Computed values

At the r2SCAN level, an In atom (bonded to 5 O and 1 H; to 6 O without the defect; 2.37 Å from the defect) at an O vacancy holding one H (charge +1; as H on metal; the missing O was bonded to 4 In; nearest metals In at 2.2 Å, In at 2.3 Å, In at 2.4 Å, In at 2.5 Å and In at 3.7 Å) in amorphous ternary oxide containing indium and gallium in a mole ratio of 1 to 1 (remark: not checked against measurements; a learned potential made the glass; without the cell's charged background, about 0.2 eV higher per unit of positive charge; with the core hole its sign may differ) shows an initial-state ΔBE(In 1s) vs. the In mean in the defect-free film of -0.18 eV and a ΔE_B(In 1s, initial state) with respect to the same site in the defect-free cell of 0.01 eV. At the HSE06 on r2SCAN geometries level, an In atom (bonded to 6 O; 3.92 Å from the defect) at an O vacancy holding two H (charge +2; as one H on metal and a hydroxyl; the missing O was bonded to 1 In and 2 Ga; nearest metals Ga at 1.9 Å, Ga at 2.1 Å, In at 2.3 Å, Zn at 2.9 Å and Zn at 3.1 Å) in amorphous InGaZnO4 (remark: such values missed their lab check, which had only other elements; a learned potential made the glass; includes a lasting rearrangement of the glass; the sign means little, as η is near 1) shows a ¹¹⁵In NQCC (C_Q) of 127 MHz.